First-principles data

Ca adatom on a free-standing 1T-HfSe₂ monolayer with a nearest-neighbour Se divacancy across the layer, one vacancy in the top and one in the bottom face, as adsorbed
functional: r2SCAN+rVV10
remark: the spin state depends on the k-mesh
Hirshfeld moment of Ca: 0.03 μB
net spin moment: 2 μB